Computed values

Calculations on the reaction O-H* + PH3 → O-PH2* + H2 on a-Al2O3 slab with 7.2 surface OH per nm² (cell footprint 1.11 nm², gas pressure set to 10 Pa) with transition-state theory on r2SCAN+rVV10 (remark: this method missed its lab check on sticking probabilities; one patch of a glass that a learned potential made; other bonds change too; the slab has a lower form) yield a log10(k_−1/s⁻¹) for the reverse step at 250 °C of -9.4 and a log10 of the fraction of impinging molecules that react at 250 °C of -21.9.
Calculations on an O atom (bonded to 3 In and 1 Zn; 2.59 Å from the defect) at an O vacancy holding one H (charge +1; as H on metal; the missing O was bonded to 3 In; nearest metals In at 2.0 Å, In at 2.3 Å, In at 2.5 Å, Zn at 3.6 Å and In at 3.7 Å) in amorphous In-Ga-Zn oxide (In:Ga:Zn = 3:1:2) with LAK on r2SCAN geometries (remark: such values missed their lab check; a learned potential made the glass) yield a NQCC C_Q for ¹⁷O of -2.26 MHz.
Calculations on an O atom (bonded to 3 In and 1 Zn; 2.65 Å from the defect) at interstitial H (charge -1; as H on metal; nearest metals In at 2.0 Å, In at 2.0 Å, Zn at 2.4 Å, Zn at 2.9 Å and In at 3.1 Å) in amorphous InGaZnO4 of low density (5.53 g/cm³) with r2SCAN (remark: such values missed their lab check; a learned potential made the glass; usually not the lowest form at this charge) yield a NQCC C_Q for ¹⁷O of 1.97 MHz and a quadrupolar asymmetry parameter η_Q of 0.88.
With r2SCAN+rVV10//rev-vdW-DF2, we obtain for acac loss from adsorbed Zn(C2H5)(acac), giving Zn(C2H5)* + acac*, on Ir(111) (acac: acetylacetonate) (remark: this method puts whole depositions too far uphill) a reaction energy E_rxn, non-interacting separate adsorbates of 0.41 eV.
With r2SCAN, we obtain for an In atom (neighbours O at 2.04, 2.11, 2.16, 2.16 and 2.18 Å; nearest metal Ga at 3.09 Å; 2.27 Å from the defect) at an O vacancy (charge +1; the missing O was bonded to 2 In and 2 Ga; nearest metals In at 1.8 Å, Ga at 2.0 Å, In at 2.3 Å, Ga at 2.8 Å and Ga at 3.4 Å) in amorphous ternary oxide containing indium and gallium in a mole ratio of 2 to 1 (remark: not checked against measurements; a learned potential made the glass; it may ionize in a larger cell; this method's Ga and In couplings were 30 to 70% too small in two measured radicals; the isotropic part lacks core polarization; this form is never the stable one in HSE06) a ¹¹⁵In isotropic hyperfine coupling constant of 381 MHz, a principal hyperfine parameter A_ii of ¹¹⁵In (smallest in magnitude) of 362 MHz, a ¹¹⁵In HFCC (intermediate-magnitude principal component) of 364 MHz and a principal hyperfine parameter A_ii of ¹¹⁵In (largest in magnitude) of 417 MHz.
Calculations on the electron-impact fragmentation of SiHFClI gas into the cation SiHFCl⁺ and the atomic anion I⁻ with B2GP-PLYP-D3(BJ)//ωB97X-D3(BJ) (remark: not checked against measurements) yield a thermodynamic threshold energy at 0 K of 8.31 eV.
With DD-RSH-CAM, we obtain for B substituting for Zr in Hf1 O4 Zr1 in No. 2 (alloy with ordered site occupancies) a shortest B–O bond length, q = +3 of 1.37 Å, a B off-site displacement, q = +3 of 1.32 Å, a shortest B–O bond length, q = 0 of 1.36 Å, a B off-site displacement, q = 0 of 1.31 Å, a shortest B–O bond length, q = -1 of 1.36 Å and a B off-site displacement, q = -1 of 1.29 Å.
With PBEsol, we obtain for polar orthorhombic (Pca21) ZrO2 with La on 6.25% of the cation sites, Ce on 3.12% of the cation sites and compensating vacancies on 1.56% of the O sites (stress-free, one quasi-random Zr29La2CeO63 cell) (remark: not checked against measurements) a lattice parameter a of 5.285 Å, a unit-cell parameter b of 5.089 Å and a unit-cell edge c of 5.137 Å.
Calculations on the gas-phase reaction PH2(NH2) → PH2 + NH2 with a collision-limit estimate on ωB97M(2)//PBE0-D3(BJ) (remark: not checked against measurements) yield an upper-bound log10 k(p→∞) at 200 °C, with k in s⁻¹ of -18.0, an upper-bound log10 k(p→∞) at 300 °C, with k in s⁻¹ of -11.8 and an upper-bound log10 k(p→∞) at 400 °C, with k in s⁻¹ of -7.4.
Calculations on a polar o-phase (Pca21) HfO2 (100) film with 6 layers of metal ions and vacuum on both sides (polar axis along c, under +1.5% biaxial strain, clean surfaces) with LDA on r2SCAN+rVV10 geometries (remark: not checked against measurements; it may have no barrier to the lower form; only metastable) yield a γ_surf (mean of both faces, relative to the equally strained crystal) of 1.9 J/m², an energy difference ΔE relative to the undeformed monoclinic (P21/c) bulk crystal of 602.7 meV per cation and an absolute value of the vacuum-level discontinuity across the film of 0.00 eV.
With r2SCAN, we obtain for an In atom (bonded to 5 O; 2.99 Å from the defect) at interstitial H (charge +1; as a hydroxyl; nearest metals In at 2.6 Å, In at 2.7 Å, In at 2.9 Å, In at 3.0 Å and In at 3.2 Å) in amorphous In-Zn oxide (In:Zn = 5:1) (remark: not checked against measurements; a learned potential made the glass; without the cell's charged background, about 0.2 eV higher per unit of positive charge; with the core hole its sign may differ) an initial-state indium 1s core-electron binding energy minus its mean value in the film without defects of 0.18 eV and a change in the atom's initial-state In 1s binding energy on introducing the defect of 0.14 eV.
With CCSD(T)//ωB97X-D3(BJ), we obtain for gas-phase WO2H2 fragmenting into W(O)H2 and atomic oxygen (remark: not checked against measurements; some of this molecule's thresholds have a large triples correction) a dissociation energy at 0 K of 7.53 eV.